Calculated properties

Sr2FeMoO6 (I4/m), (100) surface, 8.3 Å film
functional: GGA-PBEsol
N(E) within ~0.2 eV of E_F: 0.262 states/eV per atom
spin polarization near the Fermi level: -74.16 %
largest atomic spin magnetic moment: 3.329 μB

Cu₂MoCl₆ (copper molybdenum chloride) (#146), two-dimensional crystal, layer number N = 1
functional: rVV10
N(E) within ~0.2 eV of E_F: 0.581 states/eV per atom
spin polarization near the Fermi level: 99.98 %
largest atomic spin magnetic moment: 1.663 μB

CaRhSi (P4/nmm), (100) surface, 14.3 Å film
functional: GGA-PBEsol
N(E) within ~0.2 eV of E_F: 0.587 states/eV per atom

intermetallic Mg₄ZrAg₅ (#123)
functional: AM05
N(E) within ~0.2 eV of E_F: 0.471 states/eV per atom

intermetallic MgPtNiAl (#216)
functional: HSE03
N(E) within ~0.2 eV of E_F: 0.388 states/eV per atom
average Fermi velocity: 8.303 10⁵ m/s

intermetallic Y₅AuCu₄ (#123)
functional: N12
N(E) within ~0.2 eV of E_F: 0.615 states/eV per atom

MoIr2 (Cmcm)
functional: r²SCAN
N(E) within ~0.2 eV of E_F: 0.626 states/eV per atom

aluminum diboride (AlB₂) (#191), (10-11) surface, 14.2 Å thick film
functional: DFT-LDA
N(E) within ~0.2 eV of E_F: 0.088 states/eV per atom

HfPdAs (hafnium palladium arsenide) (#189), (10-10) surface, 23.0 Å thick film
functional: MS-B86bl
N(E) within ~0.2 eV of E_F: 0.582 states/eV per atom

WAlO4 (Cmmm), (100) surface, 9.5 Å film
functional: WC
N(E) within ~0.2 eV of E_F: 0.304 states/eV per atom

intermetallic NiAl₂ (#139), (100) surface, 8.0 Å thick film
functional: HSE03
N(E) within ~0.2 eV of E_F: 0.513 states/eV per atom

intermetallic Ti₂TaAl₃ (#65), (010) surface, 5.9 Å thick film
functional: MS-B86bl
N(E) within ~0.2 eV of E_F: 0.942 states/eV per atom